1L-MoS2 after adsorption of 2.9 H/nm², A = 1.40 nm² per surface cell / r2SCAN+rVV10 (remark: a rebuilt layer, which a real surface needn't reach) / nbb,broken per simulation cell: 3
F-terminated m-HfO2(-111) (18.3 F nm⁻²), ligand transfer F* + Si(CH3)3(NMe2) → NMe2* + SiF(CH3)3, which hands NMe2 to a top Hf atom (originally bonded to 5 F and 3 O), A = 1.31 nm² per surface cell / HSE06-D3(BJ)//r2SCAN+rVV10 (remark: r2SCAN+rVV10 missed its lab check on barriers; a lower path may exist; the starting site has a lower form; the surface is metastable, as it has a lower form) / intrinsic barrier from the adsorbed state: 1.21 eV / energy of the transition state relative to the isolated reactants: 0.48 eV / reverse barrier from the adsorbed products: 0.95 eV / overall barrier including desorption (largest rise from any state to a later one): 1.21 eV
gas-phase dissociative ionization e⁻ + Nb(SiMe3)F4 → Nb(SiMe3)F3⁺ (rearranged) + F + 2 e⁻ / PBE0-D3(BJ)//ωB97X-D3(BJ) (remark: not checked against measurements; a ground state's spin is unsure) / thermodynamic threshold energy at 0 K: 12.33 eV
layered hexagonal (held flat) GaN with Mg on 16.7% of the cation sites and Ta on 8.33% of the cation sites, stress-free, one quasi-random Ga36Mg8Ta4N48 cell / r2SCAN+rVV10 (remark: not checked against measurements) / unit-cell dimension a: 3.385 Å / c-axis lattice parameter: 4.540 Å
bilayer of WSiGeN4 (N-Ge-N-W-N-Si-N from the bottom) on MoSi2N4 in AbBcBbA BcCaCcB stacking, registry given bottom first, anions in caps, strained to a shared lattice constant a / DFT-LDA (remark: not checked against measurements) / van der Waals gap (distance between facing atomic planes): 2.907 Å / change in electrostatic potential from the bottom vacuum to the top vacuum: 682.3 mV / interlayer shear phonon frequency with the layers treated as rigid: 16.8 1/cm / out-of-plane rigid-layer mode frequency: 25.6 1/cm
interstitial O in amorphous Ga-Zn oxide (Ga:Zn = 1:2), at a site where it rests at charge 0 as a peroxide ion, with O bonded to Zn at 1.97 Å, Ga at 2.21 Å, Zn at 2.24 Å, and O bonded to Zn at 1.93 Å, Zn at 2.00 Å, Fermi level at the conduction band minimum, against ½O2 / HSE06 (relaxed in HSE06) (remark: a learned potential made the glass; not checked against measurements, and a related check on crystals missed; one site in one model; a lower form of another sort isn't counted) / defect formation energy, q = -1: 0.16 eV
germanium-I, substitutional copper atom, at the measured lattice, charge -2, spin 1/2, about Cs symmetry, nucleus: Ge with 4 Ge at 2.45 Å, 4.09 Å from the atom with the most spin, mean of 3 alike / PBEsol on HSE06 geometries (remark: probably depends on the cell's size; sensitive to the k-mesh) / integrated spin magnetization in the atom's Voronoi volume: 0.017 electrons
non-crystalline In-Zn oxide of metal composition In:Zn = 5:1, In atom (bonded to 6 O; 3.86 Å from the defect) at an O vacancy holding two H (charge +2; as one H on metal and a hydroxyl; the missing O was bonded to 3 In; nearest metals In at 2.0 Å, In at 2.3 Å, In at 2.7 Å, Zn at 2.8 Å and In at 3.5 Å) / LAK on r2SCAN geometries (remark: such values missed their lab check, which had only other elements; a learned potential made the glass; the sign means little, as η is near 1) / quadrupole coupling constant C_Q of ¹¹⁵In: 169 MHz